Calculations on B at an interstitial site (B(i)) in 4H-SiC (overall spin moment 0 μB when the defect charge is +3, 1 μB when it is +2, metastable arrangement when it is +2) with HSE06 + one-dimensional multiphonon theory (remark: one vibration describes it poorly; from an extrapolated curve; near or past the s-wave limit, so it only shows fast capture; such values missed their lab check badly, and real capture can be far faster) yield an electron-capture cross section of the +3 charge state at 300 K, direct multiphonon process of 3.2e-13 cm², an electron-capture cross section of the +3 charge state at 150 K, direct multiphonon process of 5.8e-13 cm², an electron-capture cross section of the +3 charge state at 450 K, direct multiphonon process of 2.4e-13 cm², a C_n (300 K, direct multiphonon capture, defect charge q = +3 before capture) of 6.3e-06 cm³/s and a local Arrhenius activation energy of the electron-capture cross-section σ_n at about 300 K, trap charge +3 before capture of -0.02 eV. Calculations on the La–H complex (La(Hf)–H(i)) in baddeleyite-type HfO2 (overall spin moment 1 μB when the defect charge is +1, 0 μB when it is 0, metastable arrangement when it is 0) with r2SCAN + one-dimensional multiphonon theory with HSE06 coupling (remark: one charge would lose its carrier to a band; the host also self-traps holes; from an extrapolated curve; such values missed their lab check badly, and real capture can be far faster) yield a direct NMP hole capture cross section, 300 K, charge state 0 of 1.5e-19 cm².